DFT results

Task: estimate the HSE06 hybrid DFT result for the (001) face of tetragonal Sr2SeS (P4/mmm, no. 123) (outermost layer SrSe, subsurface SrS, from the bulk band edges).
Answer: EA 2.2 eV

Q: What does r2SCAN meta-GGA give for the (100) face of cubic ThNiSn (F-43m, no. 216) (outermost layer ThSn, subsurface Ni, from the bulk band edges)?
A: The EA is 3.4 eV.

Task: estimate the r2SCAN+rVV10 result for the (001) face of triclinic C12H12BN8Tl (P-1, no. 2) (outermost layer H (out of NH), subsurface a half layer of C2H2, C, H, N (out of NH) and Tl, from the bulk band edges).
Answer: EA 1.1 eV

Task: estimate the HSE06 hybrid DFT result for the (01-18) surface of Rb2SrCr2O8 (R-3m) (ending in 2 O over RbO, from the bulk band edges).
Answer: EA 2.9 eV

Task: estimate the HSE06 hybrid DFT result for the (110) face of monoclinic Sr3Al2P4 (C2/c, no. 15) (outermost layer Sr, subsurface P, from the bulk band edges).
Answer: EA 1.6 eV

Task: estimate the r2SCAN+rVV10 result for the (111) face of monoclinic cesium tetrachloroaurate (C2/c, no. 15) (outermost layer Cl, subsurface Cl, Cl, Cl and Cs, from the bulk band edges).
Answer: EA 5.4 eV

Task: estimate the HSE06 hybrid DFT result for the (10-10) face of theophrastite (nickel hydroxide) (outermost layer OH, subsurface Ni, from the bulk band edges).
Answer: EA 0.0 eV

Q: What does r2SCAN+U give for the (11-20) face of paraelectric hexagonal yttrium manganite (P63/mmc, no. 194) (outermost layer YMnO3, subsurface YMnO3, from the bulk band edges)?
A: The EA is 3.6 eV.